DFT results

When orthorhombic AlF8GaNa2 in Amm2, orthorhombic is calculated with PBEsol+D3 (remark: doubtful: it includes the strain energy of another functional's geometry), the alloy formation enthalpy from the Cmcm parent compounds NaAlF4 and NaGaF4 is 6.283 meV atom⁻¹.